Calculated properties

## β-ZrF4 (100) surface, reaction Zr* + 4 F* + 2 PEt3(g) → Zr vacancy + ZrF4(PEt3)2(g) at a top Zr atom (originally bonded to 6 F), 1.54 nm² cell
rev-vdW-DF2//r2SCAN+rVV10 results
remark: not checked against measurements
overall energy of reaction per atom etched: 0.98 eV